When the aqueous reaction HOOCCOOH + Al(OH)2(NHAl(OH)2(H2O))(H2O) → Al(OH)2(OC(O)(C(O)(OH)))(H2O) + Al(OH)2(NH2)(H2O) (1 M in pure H2O, no dissociation, no explicit solvent waters) is calculated with PBE0-D3(BJ)/SMD//B3LYP-D4 (remark: checked against only a few measurements), the Gibbs energy of reaction at 25 °C is -53.0 kJ/mol. We ran PBE0-D3(BJ)/SMD//B3LYP-D4 on the aqueous reaction HOCl + H14Si9 (SMILES [SiH2]1[SiH]2[SiH2][SiH]3[SiH2][SiH]1[SiH2][SiH]3[SiH2]2) → HCl + H14OSi9 (SMILES O[Si]12[SiH2][SiH]3[SiH2][SiH]([SiH2][SiH]1[SiH2]3)[SiH2]2) (undissociated molecules at 1 mol/L in pure water, no explicit solvent) (remark: checked against only a few measurements) and found that its Gibbs energy of reaction at 25 °C is -305.5 kJ/mol. We ran ωB97M-V/SMD//B3LYP-D4 on the reaction HOCl + GeH(GeH3)3 → HCl + GeH(GeH3)2(OGeH3) in aqueous solution (1 M in pure H2O, no dissociation, no explicit solvent waters) (remark: checked against only a few measurements) and found that its Gibbs energy of reaction at 25 °C is -250.5 kJ/mol and its electronic energy of reaction is -253.6 kJ/mol. When the aqueous reaction NH2OH + H16Si10 (SMILES [SiH2]1[SiH]2[SiH2][SiH]3[SiH2][SiH]1[SiH2][SiH]([SiH2]2)[SiH2]3) → H17NOSi10 (SMILES NO[SiH]1[SiH]2[SiH2][SiH]3[SiH2][SiH]([SiH2]2)[SiH2][SiH]1[SiH2]3) + H2 (1 M in pure H2O, no dissociation, no explicit solvent waters) is calculated with ωB97M-V/SMD//B3LYP-D4 (remark: checked against only a few measurements), the Gibbs energy of reaction at 25 °C is -39.8 kJ/mol and the electronic energy of reaction is -44.2 kJ/mol. When the reaction HCl + Zr(OH)(OSiH3)3 → SiH3(OH) + ZrCl(OH)(OSiH3)2 in aqueous solution (1 M in pure H2O, no dissociation, no explicit solvent waters) is calculated with ωB97M-V/SMD//B3LYP-D4 (remark: checked against only a few measurements), the Gibbs energy of reaction at 25 °C is -19.4 kJ/mol and the electronic energy of reaction is -25.6 kJ/mol. We ran r2SCAN-D4/SMD//B3LYP-D4 on the reaction H2O2 + Si(OH)3(OBF2) → BF2(OOH) + Si(OH)4 in aqueous solution (1 M in pure H2O, no dissociation, no explicit solvent waters) (remark: checked against only a few measurements) and found that its Gibbs energy of reaction at 25 °C is 9.9 kJ/mol. When the reaction NH2OH + SiH2(OH)(AsH2) → SiH2(OH)(ONH2) + AsH3 in aqueous solution (1 M in pure H2O, no dissociation, no explicit solvent waters) is calculated with PBE0-D3(BJ)/SMD//B3LYP-D4 (remark: checked against only a few measurements), the Gibbs energy of reaction at 25 °C is -55.1 kJ/mol. When the aqueous reaction H2O + Zn(OH)(TeH)(H2O)2 → Zn(OH)2(H2O)2 + TeH2 (undissociated molecules at 1 mol/L in pure water, no explicit solvent) is calculated with ωB97M-V/SMD//B3LYP-D4 (remark: checked against only a few measurements), the Gibbs energy of reaction at 25 °C is 69.8 kJ/mol and the electronic energy of reaction is 93.0 kJ/mol. When the aqueous reaction Si(NH2)3(NHSi(OH)3) + H3PO4 → Si(NH2)4 + Si(OH)3(OP(O)(OH)2) (1 M in pure H2O, no dissociation, no explicit solvent waters) is calculated with DLPNO-CCSD(T)/CBS//B3LYP-D4 plus ωB97M-V/SMD solvation (remark: checked against only a few measurements), the Gibbs energy of reaction at 25 °C is -26.9 kJ/mol. When the reaction H2O2 + Si(OSiH3)4 → Si(OOH)(OSiH3)3 + SiH3(OH) in aqueous solution (1 M in pure H2O, no dissociation, no explicit solvent waters) is calculated with r2SCAN-D4/SMD//B3LYP-D4 (remark: checked against only a few measurements), the Gibbs energy of reaction at 25 °C is 30.4 kJ/mol. We ran ωB97M-V/C-PCM//B3LYP-D4 on the reaction HCl + Zr(OH)3(OZrF2(OH)) → ZrF2Cl(OH) + Zr(OH)4 in aqueous solution (1 M in pure H2O, no dissociation, no explicit solvent waters) (remark: checked against only a few measurements) and found that its Gibbs energy of reaction at 25 °C is -22.7 kJ/mol. We ran DLPNO-CCSD(T)/CBS//B3LYP-D4 plus ωB97M-V/SMD solvation on the reaction H2O2 + GeF2(OH)(GeH3) → H2O + GeF2(OH)(OGeH3) in aqueous solution (1 M in pure H2O, no dissociation, no explicit solvent waters) (remark: checked against only a few measurements) and found that its Gibbs energy of reaction at 25 °C is -349.4 kJ/mol. When the aqueous-phase reaction between SiF3(NHSiF3) and H3PO4 giving SiF3(OP(O)(OH)2) and SiF3(NH2) (1 M in pure H2O, no dissociation, no explicit solvent waters) is calculated with DLPNO-CCSD(T)/CBS//B3LYP-D4 plus ωB97M-V/SMD solvation (remark: checked against only a few measurements), the Gibbs energy of reaction at 25 °C is -28.9 kJ/mol. We ran PBE0-D3(BJ)/SMD//B3LYP-D4 on the reaction H2O2 + Si(OH)(GeH3)2(SiH3) → H2O + Si(OH)(GeH3)(SiH3)(OGeH3) in aqueous solution (1 M in pure H2O, no dissociation, no explicit solvent waters) (remark: checked against only a few measurements) and found that its Gibbs energy of reaction at 25 °C is -422.3 kJ/mol. When the reaction CH3C(O)OOH + SiH2(NH2)2 → CH3COOH + SiH(OH)(NH2)2 in aqueous solution (1 M in pure H2O, no dissociation, no explicit solvent waters) is calculated with PBE0-D3(BJ)/SMD//B3LYP-D4 (remark: checked against only a few measurements), the Gibbs energy of reaction at 25 °C is -440.6 kJ/mol. When the aqueous reaction H2O + Se(GeH3)(GeH2OH) → SeH(GeH3) + GeH2(OH)2 (undissociated molecules at 1 mol/L in pure water, no explicit solvent) is calculated with PBE0-D3(BJ)/SMD//B3LYP-D4 (remark: checked against only a few measurements), the Gibbs energy of reaction at 25 °C is 24.8 kJ/mol. When the aqueous reaction H2O + Si(OH)(GeH3)2(SiH3) → Si(OH)2(GeH3)(SiH3) + GeH4 (undissociated molecules at 1 mol/L in pure water, no explicit solvent) is calculated with ωB97M-V/SMD//B3LYP-D4 (remark: checked against only a few measurements), the Gibbs energy of reaction at 25 °C is -85.2 kJ/mol and the electronic energy of reaction is -67.2 kJ/mol. We ran LC-ωPBE-D3(BJ)/SMD//B3LYP-D4 on the reaction HOCl + Ge(OH)3(GeH3) → HCl + Ge(OH)3(OGeH3) in aqueous solution (1 M in pure H2O, no dissociation, no explicit solvent waters) (remark: checked against only a few measurements) and found that its Gibbs energy of reaction at 25 °C is -284.2 kJ/mol. We ran ωB97M-V/SMD//B3LYP-D4 on the reaction H2O2 + GeF(OH)(SiH3)2 → H2O + GeF(OH)(SiH3)(OSiH3) in aqueous solution (1 M in pure H2O, no dissociation, no explicit solvent waters) (remark: checked against only a few measurements) and found that its Gibbs energy of reaction at 25 °C is -455.3 kJ/mol and its electronic energy of reaction is -468.3 kJ/mol. We ran ωB97M-V/C-PCM//B3LYP-D4 on the reaction H2O2 + SiF(OH)3 → H2O + SiF(OH)2(OOH) in aqueous solution (1 M in pure H2O, no dissociation, no explicit solvent waters) (remark: checked against only a few measurements) and found that its Gibbs energy of reaction at 25 °C is 29.5 kJ/mol. When the aqueous reaction H2O2 + Sn(OH)3(OSnF3) → SnF3(OOH) + Sn(OH)4 (undissociated molecules at 1 mol/L in pure water, no explicit solvent) is calculated with ωB97M-V/C-PCM//B3LYP-D4 (remark: checked against only a few measurements), the Gibbs energy of reaction at 25 °C is 27.0 kJ/mol. When the reaction Cl2 + SiH(OSiH3)3 → HCl + SiCl(OSiH3)3 in aqueous solution (1 M in pure H2O, no dissociation, no explicit solvent waters) is calculated with DLPNO-CCSD(T)/CBS//B3LYP-D4 plus ωB97M-V/SMD solvation (remark: checked against only a few measurements), the Gibbs energy of reaction at 25 °C is -288.5 kJ/mol. We ran LC-ωPBE-D3(BJ)/SMD//B3LYP-D4 on the reaction HF + SiH2(OH)(GeH3) → SiHF(OH)(GeH3) + H2 in aqueous solution (1 M in pure H2O, no dissociation, no explicit solvent waters) (remark: checked against only a few measurements; the continuum hydrates HF too weakly) and found that its Gibbs energy of reaction at 25 °C is -108.7 kJ/mol. We ran r2SCAN-D4/SMD//B3LYP-D4 on the reaction HF + Hf(OH)3(OHfF3) → HfF4 + Hf(OH)4 in aqueous solution (1 M in pure H2O, no dissociation, no explicit solvent waters) (remark: checked against only a few measurements; the continuum hydrates HF too weakly) and found that its Gibbs energy of reaction at 25 °C is -33.5 kJ/mol.